Computed values

Task: estimate the TM result for PbZn3S4 in P-43m.
Answer: hole mass (harmonic mean over directions) 0.852 m_e

Task: estimate the r²SCAN result for BaB2SiO6 in R-3.
Answer: hole mass (harmonic mean over directions) 4.573 m_e

Task: estimate the LAK result for MgPb2S2Se in Immm.
Answer: hole mass (harmonic mean over directions) 0.291 m_e

Task: estimate the r²SCAN result for HgZn2S2Te in P3m1 (remark: doubtful: the gap is so narrow that the bands may be inverted).
Answer: hole mass (harmonic mean over directions) 0.176 m_e

Q: What does AK13 give for Sr2Mg3AsP7 in Cm?
A: The hole mass (harmonic mean over directions) is 0.861 m_e.

Q: What does r2SCAN-L give for LiAgS in Cmme?
A: The hole mass (harmonic mean over directions) is 0.536 m_e.

Task: estimate the r²SCAN result for In3Ga2AlAs6 in Pmm2.
Answer: hole mass (harmonic mean over directions) 0.109 m_e

Q: What does PBEsol give for YAgS2 in P3m1?
A: The hole mass (harmonic mean over directions) is 0.557 m_e, the shear modulus (Hill average) is 19.26 GPa, the Young's modulus (Hill average) is 53.08 GPa, the elastic constant C11 is 116.7 GPa and the elastic constant C12 is 52.94 GPa.

Q: What does PBEsol give for SnGeSiO6 in P312 (remark: doubtful)?
A: The hole mass (harmonic mean over directions) is 2.963 m_e.

Q: What does r2SCAN+D3(BJ) give for Cs3NaAu2AsP in Pm?
A: The hole mass (harmonic mean over directions) is 0.733 m_e.

Task: estimate the r²SCAN result for CsZn2BO3Cl2 in R32.
Answer: hole mass (harmonic mean over directions) 2.005 m_e

Q: What does PBEsol give for Co4As3PSeS3 in R3?
A: The hole mass (harmonic mean over directions) is 0.471 m_e, the shear modulus (Hill average) is 120.1 GPa, the Young's modulus (Hill average) is 288.1 GPa, the elastic constant C11 is 312.1 GPa, the elastic constant C12 is 75.07 GPa and the elastic constant C13 is 92.31 GPa.

Task: estimate the r²SCAN result for Na4ZnAs2 in R-3m.
Answer: hole mass (harmonic mean over directions) 0.760 m_e

Task: estimate the rev-vdW-DF2 result for ordered Sc0.5In0.5N in Pmmn.
Answer: hole mass (harmonic mean over directions) 0.577 m_e

Task: estimate the rev-vdW-DF2 result for In2SeCl4 in I4/mmm.
Answer: hole mass (harmonic mean over directions) 0.505 m_e

Task: estimate the LDA result for MgGa2Se4 in P-42m.
Answer: hole mass (harmonic mean over directions) 0.774 m_e

Task: estimate the r²SCAN result for Ga2Al4P3Bi3 in P-4m2 (remark: doubtful: the gap is so narrow that the bands may be inverted).
Answer: hole mass (harmonic mean over directions) 0.097 m_e

Q: What does TM give for TlInSeI6 in I-4 (remark: doubtful)?
A: The hole mass (harmonic mean over directions) is 0.736 m_e.

Task: estimate the MGGAC result for ordered Zn0.5Cd0.5N6 in P1 (remark: doubtful).
Answer: hole mass (harmonic mean over directions) 3.033 m_e

Task: estimate the r²SCAN result for HgCd4STe4 in R3m.
Answer: hole mass (harmonic mean over directions) 0.122 m_e

Q: What does r²SCAN give for Sr6S5Te in C2/m?
A: The hole mass (harmonic mean over directions) is 0.564 m_e.

Q: What does LDA give for MgTlInZnF6 in F-43m (remark: doubtful)?
A: The hole mass (harmonic mean over directions) is 1.131 m_e.

Task: estimate the LDA result for K2HSeI in P2_1/m.
Answer: hole mass (harmonic mean over directions) 1.117 m_e

Q: What does LDA give for H4PbNCl3 in R3?
A: The hole mass (harmonic mean over directions) is 0.452 m_e.